{"compound": "ZrGe3Si2N8", "space_group": "No. 6", "method": "DFT-PBE", "mean Zr-site bond distance (CN = 4) [angstrom]": 2.011}
{"compound": "Zr3Si3N8", "space_group": "C2", "method": "DFT-PBEsol", "mean Zr-site bond distance (CN = 4) [angstrom]": 2.092}
{"compound": "ZrSi3Ge4", "space_group": "Cm", "method": "DFT-r2SCAN", "mean Zr-site bond distance (CN = 4) [angstrom]": 2.835}
{"compound": "zirconium silicate", "space_group": "No. 3", "method": "DFT-r2SCAN", "mean Zr-site bond distance (CN = 4) [angstrom]": 1.953}